## strontium niobium oxide Sr6Nb7O21 in R-3
r²SCAN+rVV10 results
volume per atom: 13 Å^3/atom

## CaMnB4 in P4/mmm
r2SCAN meta-GGA results
net magnetic moment μ: 0.0 Bohr magnetons per atom

## cobalt nickel silicide CoNiSi4 in R-3m, (01-15) face, treated as non-magnetic
r2SCAN meta-GGA results
E_surf: 1.7 J m-2

## Al2WSiON4 in P3m1
r2SCAN meta-GGA results
E_f: -1.5 eV/atom

## delafossite CuCoO2
HSE06 hybrid DFT results
Raman scattering efficiency of the strongest peak above 50 cm⁻¹ (HSE06): 387.2 10⁻⁹ per cm and steradian
sum of HSE06 scattering efficiencies of all Raman peaks above 50 cm⁻¹ excluding longitudinal optical phonons: 755.0 10⁻⁹ per cm and steradian
strongest-peak-to-total Raman area ratio A_peak/A_total (HSE06): 51 %
highest Γ-point phonon frequency without LO–TO splitting (HSE06): 752 cm-1

## intermetallic GaSn9(110) slab in I-4
r2SCAN meta-GGA results
E_surf: 0.7 J m-2

## intermetallic CaRhIn2 in Cmcm
r2SCAN meta-GGA results
E_f: -0.6 eV/atom

## Mg5ZnSb4 in Pm
strained cells' levels (r²SCAN, without spin-orbit coupling) results
deformation potential Ξ of the conduction band: 1.7 eV

## Ge2OF5 in C2
r²SCAN+rVV10 results
current spin polarization (I_maj − I_min)/(I_maj + I_min): 0.00 %
√⟨v_F²⟩: 6.62 10⁵ m/s
lowest intraband plasma frequency over all polarization directions: 3.16 eV
product of bulk resistivity and electron mean free path: 26.3 10⁻¹⁶ Ω m²
ρ × λ (best axis): 21.2 10⁻¹⁶ Ω m²
ρ_0λ along the worst transport axis: 31.1 10⁻¹⁶ Ω m²

## tantalum gallium carbide Ta5Ga3C in P6_3/mcm, (0001) face
r2SCAN meta-GGA results
E_vac − E_F: 3.6 eV

## magnesium titanium tantalum oxide Mg2TiTaO6 in P1
r²SCAN+U results
remark: the magnetic order is undecided
net magnetic moment μ: 0.1 Bohr magnetons per atom

## bismuth zinc aluminum selenide BiZnAlSe4 in P4/nnc
HSE06 hybrid DFT results
computed direct band gap: 1.36 eV

## strontium platinum arsenide Sr3PtAs2 in R-3c, temperature: 600, bands: hse06, carriers: electrons, doping: 19
strained cells' stresses (r²SCAN) results
P-wave modulus M as provided to AMSET: 77 GPa

## intermetallic CoNiBe2(112) slab in I4/mmm, treated as non-magnetic
r2SCAN meta-GGA results
E_vac − E_F: 4.6 eV

## titanium rhenium germanide TiReGe in P-62m
r2SCAN meta-GGA results
D_calc: 11.33 g/cm³
energy relative to competing phases: -62 meV per atom
E_coh per atom: 5.89 eV/atom
total density of states (TDOS) at E_F: 0.21 per eV per atom

## 2H-MoTe2
vdW-DF3-opt2 results
computed energy gap: 0.7 eV
measured: band gap = 1.0 eV (2H, bulk, indirect)

## intermetallic Ca2InGa in Fm-3m, spin-orbit: if heavy
r2SCAN meta-GGA results
ω_log (r2SCAN, with any SOC correction): 6.0 meV
r2SCAN London penetration depth λ_L in the clean limit, including any SOC correction: 41 nm
coherence length ξ of the defect-free superconductor from r2SCAN, with any correction for spin-orbit interaction: 388 nm
superconducting gap variation across the Fermi surface (r2SCAN, SOC-corrected where applicable): 43 %
product λ⟨ω²⟩ of EPC constant and mean square phonon frequency in r2SCAN, with any SOC correction: 71 meV²
B_c(0 K): 16 mT

## strontium osmium rhodium phosphide SrOsRhP2 in I-4m2
r2SCAN meta-GGA results
volume per atom: 19 Å^3/atom

## Ti5ON4 in I4/m
r2SCAN meta-GGA results
E_f: -2.1 eV/atom

## FeNi2Cu in P4/mmm
r2SCAN meta-GGA results
E_f: 0.0 eV/atom

## calcium hafnium titanium oxide Ca2Hf3Ti3O14 in C2/c
r2SCAN meta-GGA results
volume per atom: 12 Å^3/atom

## K2Na2Ta3WO12 in R3m
r2SCAN meta-GGA results
shear modulus: 125 GPa
Young's modulus: 313 GPa

## ZnB4S7 in C2
r2SCAN meta-GGA results
E_f: -0.5 eV/atom

## magnesium tin phosphide MgSnP2 in P-4m2
DD-RSH-CAM with spin-orbit coupling results
computed DD-RSH-CAM minimum direct gap minus fundamental gap: 0.00 eV

## magnesium mercury zinc antimonide Mg2HgZnSb4 in Pc
r2SCAN meta-GGA results
E_f: -0.2 eV/atom

## beta-GaS, carriers: holes, per-atom: 0.1
r2SCAN meta-GGA results
superconducting T_c at 0.1 holes/atom (r2SCAN): 2.8 K
r2SCAN superconducting transition temperature from anisotropic theory with 0.1 holes per atom: 3.1 K
electron-phonon coupling strength calculated with r2SCAN at a hole concentration of 0.1 per atom: 0.59
Allen–Dynes log-average phonon frequency (0.1 holes/atom, r2SCAN): 12.1 meV

## intermetallic Y2Os3Cu in R-3m
r²SCAN, with independent particles results
k (film, λ = 193 nm): 2.07
thin-film refractive index (n) at λ = 193 nm: 1.53
thickness giving an optical density (OD) of 3 at a wavelength of 193 nm: 52 nm

## HoAl3 in R-3m
r2SCAN meta-GGA results
D_calc: 5.42 g/cm³
energy relative to competing phases: -21 meV per atom
total density of states (TDOS) at E_F: 0.27 per eV per atom
measured: HoAl3 (hexagonal): density = 5.372 g/cm³ (X-ray density)

## protactinium carbide Pa3C in Immm
rev-vdW-DF2 results
D_calc: 14.02 g/cm³
energy relative to competing phases: 107 meV per atom
total density of states (TDOS) at E_F: 1.48 per eV per atom

## CaZnSiH in P4/nmm
r2SCAN meta-GGA results
current spin polarization (I_maj − I_min)/(I_maj + I_min): 0.00 %
lowest intraband plasma frequency over all polarization directions: 3.20 eV
maximum plasma frequency over all directions: 5.37 eV
product of bulk resistivity and electron mean free path: 15.9 10⁻¹⁶ Ω m²
ρ × λ (best axis): 12.5 10⁻¹⁶ Ω m²
ρ_0λ along the worst transport axis: 34.5 10⁻¹⁶ Ω m²

## PtTe in R-3m, (0001) surface
r²SCAN+D4 results
E_vac − E_F: 4.4 eV

## Cs4Hg3ZnGa4Te12 in C2/c, temperature: 300
r²SCAN+rVV10 results
lattice contribution to the thermal conductivity at 300 K, maximized over direction (Boltzmann equation, r2SCAN functional): 0.43 W/m·K
isotopically pure average lattice thermal conductivity at 300 K (r2SCAN, BTE): 0.35 W/m·K
four-phonon contribution to the total scattering rate of heat-carrying phonons at 300 K (BTE, r2SCAN): 18.5 %
MFP below which phonons contribute 50% of κ_lat at 300 K (r²SCAN, BTE): 14.3 nm
κ_ph,a (300 K, r2SCAN BTE): 0.43 W/m·K
lattice contribution to the thermal conductivity along b at 300 K (Boltzmann transport, r2SCAN meta-GGA): 0.38 W/m·K